Calculated properties

tungsten digermanide (space group #139) ((001) plane strained biaxially by +2%, remaining dimensions unchanged) was studied in PBEsol (remark: without LO-TO splitting), where its ω_max(Γ) equals 262 cm⁻¹.